formula  symmetry  theory  calculated VBM–CBM gap [eV]
Ti5In4Si  P4/mmm  DFT (LDA)  0.0